| crystal | symmetry | system | functional | remark | result |
|---|---|---|---|---|---|
| Sc2RuPt | P4/mmm, No. 123 | - | PET-OMat-S (machine-learned potential) | - | lowest zone-center optical phonon frequency (negative if imaginary) 118.2 1/cm |
| VIr2Ni2 | C2/m, No. 12 | - | GGA-PBEsol | - | lowest zone-center optical phonon frequency (negative if imaginary) 119.7 1/cm |
| GeSiC2 | P-6m2, No. 187 | at p = 4.5 GPa | r²SCAN+D3(BJ) | - | lowest zone-center optical phonon frequency (negative if imaginary) 47.77 1/cm; Tr(κL)/3 at 300 K 46.17 W/(m K); κph(300 K) perpendicular to the c axis 66.44 W/(m K); lattice thermal conductivity κL along c at 300 K 5.641 W/(m K); isotopically pure lattice thermal conductivity κ_pure at 300 K, averaged over x, y and z 48.60 W/(m K) |
| MgSc2GeO6 | P-3m1, No. 164 | - | GAM | - | lowest zone-center optical phonon frequency (negative if imaginary) 10.95 1/cm |
| Al4AsSb3 | Amm2, No. 38 | - | GGA-PBEsol | - | lowest zone-center optical phonon frequency (negative if imaginary) 46.80 1/cm; Tr(κL)/3 at 300 K 29.51 W/(m K); isotopically pure lattice thermal conductivity κ_pure at 300 K, averaged over x, y and z 30.01 W/(m K) |
| MgAl2Se4 | I-42m, No. 121 | ε_biax = +3% in the (001) plane | DFT-LDA | - | lowest zone-center optical phonon frequency (negative if imaginary) 89.81 1/cm; average ε∞ 5.926; direction-averaged n(0) 2.434; birefringence (ne − no) -0.081 |
| TiNbZn | Imm2 | - | GGA-PBEsol | - | lowest zone-center optical phonon frequency (negative if imaginary) 163.8 1/cm; electron-phonon interaction constant lambda 0.359; electron MFP at 300 K 5.385 nm |
| Bi2Si2O7 | C2/m, No. 12 | at p = 12 GPa | r²SCAN+D3(BJ) | - | lowest zone-center optical phonon frequency (negative if imaginary) 71.93 1/cm; average ε∞ 4.245; direction-averaged n(0) 2.060 |
| WCo4Al3 | I4/mmm, No. 139 | constrained to the WRu4Al3 lattice | SevenNet-l3i5 (machine-learned potential) | - | lowest zone-center optical phonon frequency (negative if imaginary) 38.05 1/cm |
| chalcopyrite zinc germanium diphosphide | - | ε_biax = -0.5% in the (110) plane | HSEsol+SOC | - | lowest zone-center optical phonon frequency (negative if imaginary) 99.16 1/cm |
| AuAsO2 | P2_1/m, No. 11 | ε_biax = +0.8% in the (001) plane | r²SCAN | doubtful: this method may have relaxed the cell to another structure than the given one | lowest zone-center optical phonon frequency (negative if imaginary) 66.83 1/cm; average ε∞ 6.225 |
| Sr2AuCu | Amm2 | - | PET-MAD-S 1.6 (machine-learned potential) | - | lowest zone-center optical phonon frequency (negative if imaginary) 83.25 1/cm |
| La2PdIrMg4 | Amm2, No. 38 | constrained to the La2PdIrIn4 lattice | GGA-PBEsol | - | lowest zone-center optical phonon frequency (negative if imaginary) 56.78 1/cm |
| WSSe | P-6m2 | +1.2% shear strain between [1-100] and [0001] | GFN1-xTB (tight binding) | doubtful: it relaxed to a cell whose proportions differ from the given one's by over 8% | lowest zone-center optical phonon frequency (negative if imaginary) 23.53 1/cm |
| ReB2-type ruthenium diboride | P6_3/mmc, No. 194 | - | r²SCAN | - | lowest zone-center optical phonon frequency (negative if imaginary) 178.7 1/cm |
| Cu5Si (pentacopper silicide) | P-62m, No. 189 | - | HISS | - | lowest zone-center optical phonon frequency (negative if imaginary) 110.3 1/cm |